Simulation summary

We ran HSE06+SOC on p-type conduction in YAgSe2 (P-421m) and found that its Seebeck coefficient at 300 K (doping 1e+18 per cm³) is 411 μV/K, its Seebeck coefficient at 300 K (doping 1e+19 per cm³) is 220 μV/K, its Seebeck coefficient at 300 K (doping 1e+20 per cm³) is 72 μV/K and its Seebeck coefficient at 300 K (doping 1e+21 per cm³) is 44 μV/K.
We ran HSE06+SOC on p-type conduction in orthorhombic inverse perovskite Ca3GeO (Pnma) and found that its Seebeck coefficient at 300 K (doping 1e+18 per cm³) is 354 μV/K, its Seebeck coefficient at 300 K (doping 1e+19 per cm³) is 177 μV/K and its Seebeck coefficient at 300 K (doping 1e+20 per cm³) is 73 μV/K.
We ran HSE06+SOC on p-type conduction in AuP (Imma) and found that its Seebeck coefficient at 300 K (doping 1e+18 per cm³) is 654 μV/K, its Seebeck coefficient at 300 K (doping 1e+19 per cm³) is 456 μV/K, its Seebeck coefficient at 300 K (doping 1e+20 per cm³) is 261 μV/K and its Seebeck coefficient at 300 K (doping 1e+21 per cm³) is 83 μV/K.
We ran HSE06+SOC on n-type conduction in BaAgGaF6 (P312) and found that its Seebeck coefficient at 300 K (doping 1e+18 per cm³) is -421 μV/K, its Seebeck coefficient at 300 K (doping 1e+19 per cm³) is -229 μV/K and its Seebeck coefficient at 300 K (doping 1e+20 per cm³) is -77 μV/K.
When n-type conduction in ZrSnO4 (I41/a) is calculated with HSE06+SOC, the Seebeck coefficient at 300 K (doping 1e+18 per cm³) is -404 μV/K, the Seebeck coefficient at 300 K (doping 1e+19 per cm³) is -213 μV/K, the Seebeck coefficient at 300 K (doping 1e+20 per cm³) is -70 μV/K and the Seebeck coefficient at 300 K (doping 1e+21 per cm³) is -37 μV/K.
When holes in Zr2Pd2AlBi (I-42d) is calculated with HSE06+SOC, the Seebeck coefficient at 300 K (doping 1e+18 per cm³) is 625 μV/K, the Seebeck coefficient at 300 K (doping 1e+19 per cm³) is 427 μV/K, the Seebeck coefficient at 300 K (doping 1e+20 per cm³) is 236 μV/K and the Seebeck coefficient at 300 K (doping 1e+21 per cm³) is 91 μV/K.
When p-type conduction in monoclinic Li3BN2 is calculated with HSE06+SOC, the Seebeck coefficient at 300 K (doping 1e+18 per cm³) is 642 μV/K, the Seebeck coefficient at 300 K (doping 1e+19 per cm³) is 444 μV/K, the Seebeck coefficient at 300 K (doping 1e+20 per cm³) is 249 μV/K and the Seebeck coefficient at 300 K (doping 1e+21 per cm³) is 80 μV/K.
We ran HSE06+SOC on holes in ThO2 (Fm-3m) and found that its Seebeck coefficient at 300 K (doping 1e+18 per cm³) is 752 μV/K, its Seebeck coefficient at 300 K (doping 1e+19 per cm³) is 554 μV/K, its Seebeck coefficient at 300 K (doping 1e+20 per cm³) is 357 μV/K and its Seebeck coefficient at 300 K (doping 1e+21 per cm³) is 174 μV/K.